First-principles data

When an isolated W adatom on Ta(110) with 25% Al in the top layer is calculated with GGA-PBEsol (remark: not checked against measurements; the added element's arrangement is assumed), the ΔE_hop, easy direction is 1.484 eV and the exchange-mechanism migration barrier of the adatom at the surface is 1.450 eV.
We ran r2SCAN+rVV10 on Cu_Te in free-standing monolayer 2H-MoTe2 (remark: not checked against measurements) and found that its formation energy when neutral (from fcc Cu and solid Te) is 3.00 eV.
We ran r2SCAN+rVV10 on GaN with dual cation substitution by Mg (16.7%) and Hf (16.7%) in the layered-hexagonal (h-BN-type) phase, layers held planar (fully relaxed, single Ga32Mg8Hf8N48 SQS) and found that its cell volume divided by the number of cation sites is 23.26 Å^3 and its axial ratio c/a is 1.334.
When an O atom (bonded to 1 Ga and 3 Zn at 1.94 to 2.02 Å) in InGaZnO4 (amorphous) (melt-quench model no. 4, without defects) is calculated with LAK on r2SCAN geometries (remark: such values missed their lab check; a learned potential made the glass), the ¹⁷O quadrupole coupling C_Q (eQV_zz/h) is 1.34 MHz.
When the Al adatom on Al-terminated L10 TiAl(100) (without reconstruction, thermodynamically most stable termination) is calculated with GGA-PBEsol (remark: not checked against measurements), the effective formation energy at 300 °C relative to the stoichiometric bulk crystal is 0.89 eV.
We ran r²SCAN on an O atom (bonded to 1 In and 2 Ga at 1.86 to 2.13 Å) in a-InGaZnO (In:Ga:Zn = 2:1:1) (melt-quench model no. 5, without defects) (remark: such values missed their lab check; a learned potential made the glass) and found that its ¹⁷O quadrupole coupling C_Q (eQV_zz/h) is 4.89 MHz and its electric-field-gradient (EFG) asymmetry η is 0.37.
When a 2-atom Pt cluster on TiN(111) terminated by a complete NH layer at the positions of the next N layer (no chemical reaction with the support) is calculated with RPBE (remark: the same calculation in r2SCAN+rVV10 missed its lab check; rests on an intact structure that is metastable against reacting with the surface; an idealized termination), the energy of the heaped or upright form less the flat-lying form is -0.30 eV.
When aqueous [MnF3(H2O)3]⁻ (distorted octahedral, sextet) is calculated with B3LYP-D4/C-PCM with no outer waters, the Mn–F bond distance is 2.045 angstrom and the Mn–O(H2O) bond length is 2.390 angstrom.